{"compound": "Be2GeSiAs3P", "space_group": "P1", "method": "HSE", "energy of mixing from Be2GeSiP4 and Be2GeSiAs4 in the I-4 structure [meV/atom]": 3.993}